Computed values

With rVV10, we obtain for a sheet of MoReS3Te in Pmn21 (2 layers) (remark: doubtful: the differences between the cells may be largely numerical noise or rounding) a density of electronic states g(E) within roughly 0.2 eV on either side of the Fermi level of 0.644 states/eV per atom.
With hybrid DFT (HSE06), we obtain for a (110) thin film of PtHg (thickness of about 8 Å, with substitution of the outermost Hg by Cd) a density of electronic states g(E) within roughly 0.2 eV on either side of the Fermi level of 0.232 states/eV per atom.
With BLYP, we obtain for Sr₂Au (001) in Pnnm, No. 58 (slab thickness = 9.0 Å) a density of electronic states g(E) within roughly 0.2 eV on either side of the Fermi level of 0.738 states/eV per atom.
With r2SCAN+rVV10, we obtain for Rh₄Ni (101) in I4/mmm, No. 139 (slab thickness = 7.9 Å) a density of electronic states g(E) within roughly 0.2 eV on either side of the Fermi level of 1.688 states/eV per atom.
Calculations on the (10-10) surface of InBiO2 in P63/mmc (11.6 Å film) with HISS (remark: doubtful) yield a density of electronic states g(E) within roughly 0.2 eV on either side of the Fermi level of 0.123 states/eV per atom.
Calculations on Cs₂NbBr₂I₄ (110) in C2/m, No. 12 (slab thickness = 20.4 Å) with TASK yield a density of electronic states g(E) within roughly 0.2 eV on either side of the Fermi level of 0.719 states/eV per atom.
With DFT-PBEsol, we obtain for Tm₂Au₂In (100) in P4/mbm, No. 127 (slab thickness = 3.9 Å) a density of electronic states g(E) within roughly 0.2 eV on either side of the Fermi level of 3.931 states/eV per atom, a spin polarization near the Fermi level of -83.61 % and a maximum atom-resolved spin moment of 1.233 μB.
Calculations on Ta2AlC in R3m with r2SCAN+D3(BJ)-ATM+SOC yield a density of electronic states g(E) within roughly 0.2 eV on either side of the Fermi level of 0.322 states/eV per atom and an average band velocity magnitude at E_F of 5.513 10⁵ m/s.
Calculations on Sc₃NiGa₃Ge₂ in P6̄2m, No. 189 with DFT (r2SCAN) yield a density of electronic states g(E) within roughly 0.2 eV on either side of the Fermi level of 0.496 states/eV per atom.
With DFT (r2SCAN), we obtain for Sr₃Ti₂O₆ (101) in I4/mmm, No. 139 (slab thickness = 7.6 Å) a density of electronic states g(E) within roughly 0.2 eV on either side of the Fermi level of 0.577 states/eV per atom.
With TM, we obtain for the (100) surface of CaRhSi in P4/nmm (14.3 Å film) a density of electronic states g(E) within roughly 0.2 eV on either side of the Fermi level of 0.572 states/eV per atom.
With SG4, we obtain for a (101̄0)-oriented surface of ruthenium monoboride (RuB) in P6₃/mmc, No. 194 (slab thickness = 4.9 Å) a density of electronic states g(E) within roughly 0.2 eV on either side of the Fermi level of 0.628 states/eV per atom.
With DFT-PBEsol, we obtain for bcc sodium (111) (slab thickness = 19.3 Å) (remark: doubtful) a density of electronic states g(E) within roughly 0.2 eV on either side of the Fermi level of 0.574 states/eV per atom.
With HISS, we obtain for the (001) surface of Ni8InSn2 in Immm (16.4 Å film) a density of electronic states g(E) within roughly 0.2 eV on either side of the Fermi level of 0.448 states/eV per atom.
With rMS-RPBEl, we obtain for a (110) film of HfPd2Sn (about 9 Å thick, with Zr for the outermost Hf) a density of electronic states g(E) within roughly 0.2 eV on either side of the Fermi level of 0.603 states/eV per atom.
Calculations on a (0001) thin film of La₂Pd₆P (film thickness ~11 Å, plane indexed on the ordered lattice, Cu replacing the outermost Pd atoms) with WC yield a density of electronic states g(E) within roughly 0.2 eV on either side of the Fermi level of 0.536 states/eV per atom.
Calculations on WSi in P4/nmm, No. 129 with DFT-PBEsol yield a density of electronic states g(E) within roughly 0.2 eV on either side of the Fermi level of 0.235 states/eV per atom and an average band velocity magnitude at E_F of 4.793 10⁵ m/s.
With AM05, we obtain for PtIn₂ (101) in I4/mcm, No. 140 (slab thickness = 8.5 Å) a density of electronic states g(E) within roughly 0.2 eV on either side of the Fermi level of 0.491 states/eV per atom.
Calculations on EuAuAs (112̄0) in P6₃/mmc, No. 194 (slab thickness = 4.4 Å) with DFT-PBEsol yield a density of electronic states g(E) within roughly 0.2 eV on either side of the Fermi level of 2.479 states/eV per atom, a spin polarization near the Fermi level of 94.28 % and a maximum atom-resolved spin moment of 6.778 μB.
With DFT (r2SCAN), we obtain for an isolated sheet of niobium disulfide (NbS₂) in R3m, No. 160 (number of layers: 2) a density of electronic states g(E) within roughly 0.2 eV on either side of the Fermi level of 0.615 states/eV per atom.
With DFT-PBEsol, we obtain for the (001) surface of Rh3Ni2CuAl6 in C2/m (12.4 Å film) a density of electronic states g(E) within roughly 0.2 eV on either side of the Fermi level of 0.473 states/eV per atom.
Calculations on Pd₆Ag₂B (111) in Fm3̄m, No. 225 (slab thickness = 9.3 Å) with HSE12s yield a density of electronic states g(E) within roughly 0.2 eV on either side of the Fermi level of 0.207 states/eV per atom.
With DFT-PBEsol, we obtain for Hf₂NbGa (110) in P4/mmm, No. 123 (slab thickness = 7.3 Å) a density of electronic states g(E) within roughly 0.2 eV on either side of the Fermi level of 1.051 states/eV per atom.
Calculations on LaCo2Zn5 in Immm with DFT (r2SCAN) yield a density of electronic states g(E) within roughly 0.2 eV on either side of the Fermi level of 0.537 states/eV per atom.
With DFT (r2SCAN), we obtain for the (110) surface of MnFe2Ni3 in Amm2 (6.1 Å film) a density of electronic states g(E) within roughly 0.2 eV on either side of the Fermi level of 0.632 states/eV per atom, a spin polarization near the Fermi level of -60.78 % and a maximum atom-resolved spin moment of 4.028 μB.
Calculations on NiNbP₂ (112̄0) in P6₃/mmc, No. 194 (slab thickness = 8.4 Å) with DFT (r2SCAN) yield a density of electronic states g(E) within roughly 0.2 eV on either side of the Fermi level of 0.403 states/eV per atom.
With r2SCAN+SOC, we obtain for MgRu₂Sn₂ (100) in P4/mbm, No. 127 (slab thickness = 11.2 Å) a density of electronic states g(E) within roughly 0.2 eV on either side of the Fermi level of 0.608 states/eV per atom.
With r2SCAN+SOC, we obtain for Pt₂SnBi (112̄0) in P6̄m2, No. 187 (slab thickness = 10.6 Å) (remark: doubtful) a density of electronic states g(E) within roughly 0.2 eV on either side of the Fermi level of 0.479 states/eV per atom.
Calculations on BaAg₅Zn₂ (010) in Immm, No. 71 (slab thickness = 11.4 Å) with DFT-PBEsol (remark: doubtful) yield a density of electronic states g(E) within roughly 0.2 eV on either side of the Fermi level of 0.389 states/eV per atom.
With hybrid DFT (HSE06), we obtain for ScSnO₂ (112̄0) in R3̄m, No. 166 (slab thickness = 9.6 Å) a density of electronic states g(E) within roughly 0.2 eV on either side of the Fermi level of 0.083 states/eV per atom.
With optB88-vdW, we obtain for CuGeP₂ (110) in I4̄2d, No. 122 (slab thickness = 5.6 Å) a density of electronic states g(E) within roughly 0.2 eV on either side of the Fermi level of 0.677 states/eV per atom.
Calculations on the (101) surface of Hf4NbZn5 in P4/mmm (9.8 Å film) with DFT (r2SCAN) yield a density of electronic states g(E) within roughly 0.2 eV on either side of the Fermi level of 0.830 states/eV per atom.